| Crystal | Space group | System | Method | Mean atomic volume [Å3/atom] |
|---|---|---|---|---|
| Se2 Te1 | No. 96 | +2% biaxial strain in the (110) plane | PET-OMAD-S (machine-learned potential) | 29.9 |
| Al2 La1 Lu1 O6 | No. 123 | at 2 GPa | PET-OMAD-S+D3(BJ) (machine-learned potential) | 10.1 |
| C1 N1 Zr2 | No. 12 | - | AM05 | 12.3 |
| Cd1 Hg2 Te3 | No. 5 | +3% uniaxial strain along [100] | DFT (PBE) | 34.3 |